Computed values

crystal & space group & functional & lowest zone-center optical phonon frequency (negative if imaginary) [cm^-1] \\
\hline
Ni2CoSi & #225 & DFT (PBEsol) & 185.9 \\